Simulation summary

- CaHF(110) slab (F-43m), 5.8 Å film: GGA-PBE distance between the film's outermost nuclei 4.039 Å, shortest distance between two atoms 2.246 Å
- CaCd$_2$As$_2$(11-20) slab (P-3m1), 6.7 Å film: PBE+D3 ionization energy 4.41 eV
- cinnabar (HgS) (P3221): r2SCAN meta-GGA lattice constant a 4.272 Å, lattice constant c 9.654 Å; vs experiment: a = 4.15, c = 9.51 Å (cinnabar)
- VO$_2$(R), (001) facet, 4.2 Å film: GGA-PBEsol density of states within about 0.2 eV of the Fermi level 0.365 states/eV per atom, spin polarisation near the Fermi level 97.76 %, largest spin moment on one atom 0.759 μB
- ZnPS$_3$ (C2/m), nanosheet, 2 layers: HSE06@PBE electron affinity 3.45 eV
- MoSe$_2$ (P2$_1$/m): r2SCAN+D3(BJ) mean spacing of the layers 6.430 Å
- PdNiSi$_2$ (Pmn2$_1$): PET-OMat-S (machine-learned potential) shear modulus (Hill average) 55.54 GPa, Young's modulus (Hill average) 148.3 GPa, Poisson's ratio (Hill average) 0.335, longitudinal speed of sound in a polycrystal 5.767 km/s, transverse speed of sound in a polycrystal 2.871 km/s, elastic Debye temperature 401.5 K
- 4H-SnS$_2$ (P6$_3$mc), nanosheet, 1 layer: rSCAN (remark: doubtful: it includes the strain energy of another functional's geometry) formation energy -0.50 eV/atom